First-principles data

When a neutral O vacancy (6-fold site) in Na2TlFeO4 in P2/m (32-atom cell, from the pure elements) is calculated with DFT (LDA) (remark: doubtful: it includes the strain energy of another functional's geometry), the E$_{form}$ is 2.50 eV.